Computed values

With r²SCAN shifted to the HSE06 gap, we obtain for H1 O5 P1 Pt1 (P-1, no. 2) a refractive index at 589 nm for light polarized at 7° to b of 2.11, a n (λ = 589 nm, E at 16° to a) of 2.18 and a n (λ = 589 nm, E at 15° to c) of 2.22.
With r²SCAN+rVV10 shifted to the HSE06 gap, we obtain for CuRe2O8 (P-1) a n (λ = 589 nm, E at 58° to a) of 1.93, a n (λ = 589 nm, E at 35° to a) of 1.95 and a n (λ = 589 nm, E at 43° to c) of 1.96.
Calculations on Fe3(SO4)4·2H2O (P2_1/c, no. 14) with r²SCAN+U shifted to the HSE06 gap yield a n_b(589 nm) of 1.75, a n (λ = 589 nm, E at 5° to c) of 1.82 and a n(589 nm) nearly ⊥ bc of 1.89.
Calculations on Ac1 Bi2 Li2 Na1 (P-3m1, no. 164) with r²SCAN+rVV10 shifted to the HSE06 gap yield a refractive index for 589 nm light polarised normal to the c axis of 4.49 and a c-axis refractive index at 589 nm of 3.83.
Calculations on Ba1 O4 Pa1 Rb1 (I4mm, no. 107) with r²SCAN shifted to the HSE06 gap yield a refractive index for 589 nm light polarised normal to the c axis of 1.85 and a c-axis refractive index at 589 nm of 1.93.
Calculations on C7H9N2NaO6 (P-1, no. 2) with r²SCAN+rVV10 shifted to the HSE06 gap yield a n (λ = 589 nm, E at 11° to a) of 1.61, a n (λ = 589 nm, E at 36° to c) of 2.02 and a refractive index at 589 nm for light polarized at 25° to b of 2.09.
Calculations on Ba2 Cl6 Mn1 (P2_1/c, no. 14) with r²SCAN+U+rVV10 shifted to the HSE06 gap yield a n (λ = 589 nm, E at 18° to a) of 1.78, a n (λ = 589 nm, E at 51° to c) of 1.80 and a n_b(589 nm) of 1.80.
With r²SCAN+rVV10 shifted to the HSE06 gap, we obtain for C8H6N2O (P2_1/c, no. 14) a n (λ = 589 nm, E at 25° to a) of 1.58, a n_b(589 nm) of 2.01 and a n (λ = 589 nm, E at 23° to c) of 2.20.
Calculations on F4 Fr2 Pd1 (P4/mmm, no. 123) with r²SCAN shifted to the HSE06 gap yield a refractive index for 589 nm light polarised normal to the c axis of 1.58 and a c-axis refractive index at 589 nm of 1.55.
Calculations on I2 Rb1 Tl1 (P4/mmm, no. 123) with r²SCAN+rVV10 shifted to the HSE06 gap yield a refractive index for 589 nm light polarised normal to the c axis of 2.34 and a c-axis refractive index at 589 nm of 2.32.
With r²SCAN shifted to the HSE06 gap, we obtain for Cu3 La3 O20 Sr6 Ti3 (Cm, no. 8) a n (λ = 589 nm, E at 18° to c) of 2.26, a n (λ = 589 nm, E at 29° to a) of 2.28 and a n_b(589 nm) of 3.29.
With r²SCAN+rVV10 shifted to the HSE06 gap, we obtain for Br8 Cs1 Np1 Sn2 (P-1, no. 2) a refractive index at 589 nm for light polarized at 37° to b of 1.98, a n (λ = 589 nm, E at 4° to c) of 2.05 and a n (λ = 589 nm, E at 37° to a) of 2.13.
With r²SCAN shifted to the HSE06 gap, we obtain for Ge1 Mg4 S6 (Cc, no. 9) a n (λ = 589 nm, E at 20° to c) of 2.16, a n (λ = 589 nm, E at 40° to a) of 2.18 and a n_b(589 nm) of 2.19.
Calculations on Ca4 N5 Re1 (I4, no. 79) with r²SCAN shifted to the HSE06 gap yield a refractive index for 589 nm light polarised normal to the c axis of 3.25 and a c-axis refractive index at 589 nm of 2.56.
With r²SCAN+U+rVV10 shifted to the HSE06 gap, we obtain for RbCrCl3 (P-1) a n (λ = 589 nm, E at 52° to c) of 1.72, a refractive index at 589 nm for light polarized at 22° to b of 1.72 and a n (λ = 589 nm, E at 23° to a) of 1.77.
Calculations on O8 P2 Pb1 Pt1 (C2/m, no. 12) with r²SCAN shifted to the HSE06 gap yield a n (λ = 589 nm, E at 24° to a) of 1.98, a n_b(589 nm) of 2.02 and a n (λ = 589 nm, E at 20° to c) of 2.11.
Calculations on Pa1 Rb3 Sr2 Te6 (C2/m, no. 12) with r²SCAN+rVV10 shifted to the HSE06 gap yield a RI (λ = 589 nm, ⊥ ab plane) of 2.46, a n_b(589 nm) of 2.60 and a refractive index n along [100] at λ = 589 nm of 2.60.
With r²SCAN shifted to the HSE06 gap, we obtain for AgCuSbO4 (Imma) a refractive index n along [100] at λ = 589 nm of 2.40, a n_b(589 nm) of 2.66 and a c-axis refractive index at 589 nm of 2.31.
With r²SCAN+rVV10 shifted to the HSE06 gap, we obtain for FrHBrCl (Pm) a n (λ = 589 nm, E at 34° to c) of 1.56, a n_b(589 nm) of 1.58 and a n (λ = 589 nm, E at 47° to a) of 1.75.
With r²SCAN+rVV10 shifted to the HSE06 gap, we obtain for C6H8I4N4Pb (C2/c) a n (λ = 589 nm, E at 30° to c) of 2.14, a n (λ = 589 nm, E at 39° to a) of 2.47 and a n_b(589 nm) of 2.47.
Calculations on C9H9CuNO2S (P-1, no. 2) with r²SCAN+rVV10 shifted to the HSE06 gap yield a n (λ = 589 nm, E at 56° to a) of 1.64, a n (λ = 589 nm, E at 28° to c) of 2.11 and a n (λ = 589 nm, E at 37° to a) of 2.57.
With r²SCAN shifted to the HSE06 gap, we obtain for Ba1 Cs2 O6 P2 (R-3m, no. 166) a refractive index for 589 nm light polarised normal to the c axis of 1.71 and a c-axis refractive index at 589 nm of 1.70.
Experimentally, Ba1 Be2 O8 P2 (minjiangite, P6/mmm) has a refractive index of 1.587 (single crystal, at 589 nm, in the basal plane) and a refractive index of 1.602 (single crystal, at 589 nm, along c). With r²SCAN shifted to the HSE06 gap, we obtain for Ba1 Be2 O8 P2 (P-3m1, no. 164) a refractive index for 589 nm light polarised normal to the c axis of 1.59 and a c-axis refractive index at 589 nm of 1.61.
With r²SCAN shifted to the HSE06 gap+SOC, we obtain for Bi1 Ca1 F6 Li1 (P-31c, no. 163) a refractive index for 589 nm light polarised normal to the c axis of 1.63 and a c-axis refractive index at 589 nm of 1.62.